First-principles data

r²SCAN run on GeSc2SeTe3 (Imm2), (100) surface, 8.7 Å film finished: electron affinity χ = 4.14 eV